* monoclinic ordered Mg<sub>0.5</sub>Cd<sub>0.5</sub>In<sub>2</sub>O<sub>4</sub> (space group C2/m): DFT-HSE06 calculated widest gap near the Fermi level 1.969 eV, calculated gap between filled and empty levels 1.969 eV
* triclinic ordered Bi<sub>2</sub>S<sub>0.5</sub>Te<sub>2.5</sub> (space group P1), Sn<sub>Bi</sub> center (site 4 of 4), 1 in 12: HSE06+D3(BJ) calculated widest gap near the Fermi level 0.307 eV, calculated gap between filled and empty levels 0.000 eV